- InSiTe<sub>3</sub> (P-31m, #162), vacancy on the Si sublattice, at the allowed chemical potentials that minimize its formation energy: r2SCAN+rVV10 with HSE06 band edges (remark: further charges may be stable) ΔE<sub>f</sub>(q = +2) with the Fermi energy at the VBM 0.20 eV, ΔE<sub>f</sub>(q = +1) with the Fermi energy at the VBM 0.90 eV, ΔE<sub>f</sub>(q = 0) with the Fermi energy at the VBM 1.54 eV, ΔE<sub>f</sub>(q = -1) with the Fermi energy at the VBM 2.42 eV, ΔE<sub>f</sub>(q = -2) with the Fermi energy at the VBM 2.91 eV
- AgGaGeSe4 (I-4), (001) surface, ending in half a plane of Ge over 2 Se, from the bulk band edges: r2SCAN+rVV10 E<sub>vac</sub> − E<sub>CBM</sub> 4.2 eV